crystal  space group  method  L*  colour parameter a*  CIELAB b*  chroma C*
Sn3InPt12  P4/mmm  r2SCAN meta-GGA  84  -3  3  4
MgAg2In  P63/mmc  r2SCAN meta-GGA  85  4  -3  5